Calculated properties

compound & space group & method & result \\
\hline
CuSbSe$_2$ & #8 & r2SCAN+rVV10 & nearest neighbours (Cu–Se) 2.33 Å; nearest neighbours (Sb–Se) 2.56 Å \\
Ba$_2$Ir$_3$InSn$_4$ & #115 & r²SCAN & nearest neighbours (Ir–Sn) 2.67 Å; nearest neighbours (In–Sn) 2.84 Å; nearest neighbours (Ba–Sn) 3.54 Å \\
CaLa2Sc & R-3m & r²SCAN & nearest neighbours (La–Sc) 3.42 Å; nearest neighbours (Ca–Ca) 3.66 Å \\
Rb$_3$SrCd$_2$Cl$_9$ & #164 & r2SCAN+rVV10 & nearest neighbours (Cd–Cl) 2.57 Å; nearest neighbours (Sr–Cl) 2.79 Å; nearest neighbours (Rb–Cl) 3.56 Å \\
MgNiZn$_2$ & #139 & r²SCAN & nearest neighbours (Mg–Ni) 2.62 Å; nearest neighbours (Zn–Zn) 2.62 Å \\
CoRhSb$_6$ & #12 & r²SCAN & nearest neighbours (Co–Sb) 2.53 Å; nearest neighbours (Rh–Sb) 2.60 Å \\
BaCeTi$_2$O$_5$ & #123 & r2SCAN+U & nearest neighbours (Ti–O) 1.99 Å; nearest neighbours (Ce–O) 2.60 Å; nearest neighbours (Ba–O) 2.81 Å \\
SrLaCu$_3$ & #63 & r²SCAN & nearest neighbours (Cu–Cu) 2.45 Å; nearest neighbours (La–Cu) 3.14 Å; nearest neighbours (Sr–Cu) 3.14 Å \\
CdNi$_2$TeO$_6$ & #146 & r2SCAN+U & nearest neighbours (Te–O) 1.93 Å; nearest neighbours (Ni–O) 2.02 Å; nearest neighbours (Cd–O) 2.18 Å \\
LuTl3 & Pm-3m & r²SCAN & nearest neighbours (Lu–Tl) 3.32 Å \\
NiAuSb & #216 & r²SCAN & nearest neighbours (Ni–Au) 2.61 Å; nearest neighbours (Ni–Sb) 2.61 Å \\
CdSnTeO$_6$ & #150 & r²SCAN & nearest neighbours (Te–O) 1.92 Å; nearest neighbours (Sn–O) 2.05 Å; nearest neighbours (Cd–O) 2.21 Å \\
In$_8$Ga$_2$Bi & #12 & r²SCAN & nearest neighbours (In–Ga) 2.88 Å; nearest neighbours (In–Bi) 3.30 Å \\
Sc$_5$MgRh$_4$ & #123 & r²SCAN & nearest neighbours (Sc–Rh) 2.75 Å; nearest neighbours (Sc–Mg) 3.19 Å \\
ZrCuAgAl & F-43m & r²SCAN & nearest neighbours (Cu–Al) 2.78 Å; nearest neighbours (Zr–Ag) 2.78 Å; nearest neighbours (Zr–Cu) 2.78 Å \\
V3W4Mo4 & C2/m & r²SCAN & nearest neighbours (Mo–Mo) 2.67 Å; nearest neighbours (V–Mo) 2.67 Å; nearest neighbours (V–W) 2.67 Å; nearest neighbours (W–Mo) 2.67 Å \\